Calculations on Sr2YAu4Ga3 (P-4m2) with r²SCAN yield a field gradient Vzz (Sr) of 2.26 ×10²¹ V/m², a field gradient's asymmetry (Sr) of 0.51, a quadrupole coupling size (Sr) of 16.7 MHz, a highest NQR line (Sr) of 2.72 MHz, a field gradient Vzz (Y) of 6.27 ×10²¹ V/m² and a field gradient's asymmetry (Y) of 0.00.
With r²SCAN, we obtain for MgScZr2N4 (Imma) a field gradient Vzz (Mg) of 0.03 ×10²¹ V/m², a field gradient Vzz (Sc) of 0.29 ×10²¹ V/m², a field gradient's asymmetry (Sc) of 0.13, a quadrupole coupling size (Sc) of 1.57 MHz and a highest NQR line (Sc) of 0.335 MHz.